Computed values

* La2Pd5Zn12 in R-3m: r2SCAN unscreened Drude plasma energy 3.46 eV, lowest of the three principal unscreened plasma energies 3.18 eV, lowest plasmon energy 11.97 eV, localized surface plasmon resonance quality factor −ε1/ε2 at 633 nm 0.73, solar energy absorption of an opaque layer 31 %, visible transmittance T_vis at a film thickness of 10 nm 31 %
* Cu3GaPt2 in C2/c: r2SCAN unscreened Drude plasma energy 5.73 eV, lowest of the three principal unscreened plasma energies 4.73 eV, lowest plasmon energy 14.18 eV, localized surface plasmon resonance quality factor −ε1/ε2 at 633 nm 0.35, solar energy absorption of an opaque layer 37 %, visible transmittance T_vis at a film thickness of 10 nm 27 %
* Zn5Ga2Al in Pbam: r2SCAN unscreened Drude plasma energy 10.82 eV, lowest of the three principal unscreened plasma energies 10.34 eV, lowest plasmon energy 13.54 eV, localized surface plasmon resonance quality factor −ε1/ε2 at 633 nm 0.99, solar energy absorption of an opaque layer 11 %, visible transmittance T_vis at a film thickness of 10 nm 9 %
* Ti2ZnGa3 in Cmmm: r2SCAN unscreened Drude plasma energy 4.46 eV, lowest of the three principal unscreened plasma energies 3.77 eV, lowest plasmon energy 15.77 eV, solar energy absorption of an opaque layer 46 %, visible transmittance T_vis at a film thickness of 10 nm 23 %, width of the photon-energy range with hyperbolic dispersion 0.00 eV
* CTe2Ti2 in P-3m1: r2SCAN+rVV10 unscreened Drude plasma energy 3.86 eV, lowest of the three principal unscreened plasma energies 1.68 eV, lowest plasmon energy 6.84 eV, solar energy absorption of an opaque layer 48 %, visible transmittance T_vis at a film thickness of 10 nm 30 %, width of the photon-energy range with hyperbolic dispersion 0.34 eV
* Au6CrCu in P4/mmm: r2SCAN unscreened Drude plasma energy 5.79 eV, lowest of the three principal unscreened plasma energies 5.58 eV, localized surface plasmon resonance quality factor −ε1/ε2 at 633 nm 1.1, solar energy absorption of an opaque layer 28 %, visible transmittance T_vis at a film thickness of 10 nm 37 %, width of the photon-energy range with hyperbolic dispersion 0.00 eV
* LaMg7 in P-6m2: r2SCAN unscreened Drude plasma energy 3.68 eV, lowest of the three principal unscreened plasma energies 3.28 eV, lowest plasmon energy 10.78 eV, localized surface plasmon resonance quality factor −ε1/ε2 at 633 nm 1.2, solar energy absorption of an opaque layer 24 %, visible transmittance T_vis at a film thickness of 10 nm 25 %
* IrO4Ru in I41md: r2SCAN unscreened Drude plasma energy 1.98 eV, lowest of the three principal unscreened plasma energies 1.39 eV, lowest plasmon energy 8.57 eV, localized surface plasmon resonance quality factor −ε1/ε2 at 633 nm 0.28, solar energy absorption of an opaque layer 59 %, visible transmittance T_vis at a film thickness of 10 nm 68 %
* LaNi2Al in R-3m: r2SCAN unscreened Drude plasma energy 4.77 eV, lowest of the three principal unscreened plasma energies 3.70 eV, lowest plasmon energy 12.84 eV, localized surface plasmon resonance quality factor −ε1/ε2 at 633 nm 0.32, solar energy absorption of an opaque layer 39 %, visible transmittance T_vis at a film thickness of 10 nm 29 %
* Cu2Y3Zn7 in R-3m: r2SCAN unscreened Drude plasma energy 4.60 eV, lowest of the three principal unscreened plasma energies 4.08 eV, lowest plasmon energy 13.26 eV, localized surface plasmon resonance quality factor −ε1/ε2 at 633 nm 1.1, solar energy absorption of an opaque layer 32 %, visible transmittance T_vis at a film thickness of 10 nm 47 %
* BaGeIn in P63/mmc: r2SCAN unscreened Drude plasma energy 2.50 eV, lowest of the three principal unscreened plasma energies 2.32 eV, lowest plasmon energy 10.83 eV, solar energy absorption of an opaque layer 55 %, visible transmittance T_vis at a film thickness of 10 nm 26 %, width of the photon-energy range with hyperbolic dispersion 0.00 eV
* CdInY in P63mc: r2SCAN unscreened Drude plasma energy 2.24 eV, lowest of the three principal unscreened plasma energies 1.51 eV, lowest plasmon energy 10.79 eV, localized surface plasmon resonance quality factor −ε1/ε2 at 633 nm 0.07, solar energy absorption of an opaque layer 46 %, visible transmittance T_vis at a film thickness of 10 nm 27 %
* Ag2MgSr2 in C2/c: r2SCAN unscreened Drude plasma energy 3.70 eV, lowest of the three principal unscreened plasma energies 3.48 eV, lowest plasmon energy 4.37 eV, width Δ(ħω) of the transparency band above the plasmon 0.00 eV, localized surface plasmon resonance quality factor −ε1/ε2 at 633 nm 1.5, solar energy absorption of an opaque layer 25 %
* MnMoTa2 in Fm-3m: r2SCAN unscreened Drude plasma energy 5.59 eV, lowest plasmon energy 15.54 eV, solar energy absorption of an opaque layer 41 %, visible transmittance T_vis at a film thickness of 10 nm 16 %, average interband ε₂ between 800 and 2500 nm 33
* Bi2SbSe4 in C2/m: r2SCAN+rVV10 unscreened Drude plasma energy 2.66 eV, lowest of the three principal unscreened plasma energies 1.41 eV, lowest plasmon energy 16.55 eV, solar energy absorption of an opaque layer 52 %, visible transmittance T_vis at a film thickness of 10 nm 21 %, width of the photon-energy range with hyperbolic dispersion 0.09 eV
* CaGaPd in Pnma: r2SCAN unscreened Drude plasma energy 4.29 eV, lowest of the three principal unscreened plasma energies 3.26 eV, lowest plasmon energy 6.45 eV, localized surface plasmon resonance quality factor −ε1/ε2 at 633 nm 0.78, solar energy absorption of an opaque layer 35 %, visible transmittance T_vis at a film thickness of 10 nm 38 %